First-principles data

When Y/Mo-codoped HfO₂ in the antipolar Pbca phase, 12.5 cation% Y and 6.25 cation% Mo (stress-free, one quasi-random Hf26Y4Mo2O64 cell) is calculated with HSE06 on r²SCAN+rVV10 geometries (remark: not checked against measurements), the calculated band gap (counting any defect levels) is 3.01 eV.